Calculated properties

| Formula | Symmetry | System | Method | Result |
|---|---|---|---|---|
| Ru3Ir | P-6m2 | - | HSE06 | mean density of states in a window of roughly ±0.2 eV centred on EF 0.606 states/eV per atom; mean Fermi velocity ⟨vF⟩ 7.453 10⁵ m/s |
| GaAl3N3P | Amm2 | neutral N_P, 64-atom supercell, referenced to the pure elements | MACE-MPA-0 (machine-learned potential) | ΔEf -2.52 eV |
| Co3PtPd2 | - | (100) film, ~11 Å thick, indexed on the ordered crystal's axes | HISS | workfunction 4.45 eV |
| Ba3Cr2O8 | R-3m | Ca_Ba (10-fold site), 1 out of 6 | PBEsol | cell parameter a 5.644 Å; c lattice constant 20.88 Å; mean dopant-site bond length (CN = 10) 2.763 Å; ΔV_atom/V_atom -3.045 % |
| TaNbSn(100) surface | I4mm | 7.0 Å thick film | HSE06 | workfunction 3.95 eV |
| BaSrIrO4 | Cmcm | - | SevenNet-l3i5 (machine-learned potential) | Voigt–Reuss–Hill shear modulus 49.36 GPa; E_VRH 130.2 GPa; highest Γ-point phonon frequency of the simulation cell 627.9 cm⁻¹; VRH Poisson's ratio 0.319; longitudinal wave speed cL in a polycrystal 4.958 km/s; transverse acoustic velocity vT in polycrystalline form 2.558 km/s |
| Sr2PtCu3As4 | P-4m2 | Pb_As (site 2 of 3), with 25% lead | HSE12s | mean density of states in a window of roughly ±0.4 eV centred on EF 0.281 states/eV per atom |
| Ga4AlPSb4 | Imm2 | neutral V_Ga (site 1 of 4), supercell size: 30 atoms | r2SCAN | mean radial displacement of the defect's first coordination shell (positive outward) -0.281 Å; maximum host-atom displacement 0.295 Å |